First-principles data

* MoSe2 on GaS: HSE06 with r2SCAN's spin-orbit shift theoretical energy gap of GaS 3.297 eV, theoretical energy gap of MoSe₂ 1.795 eV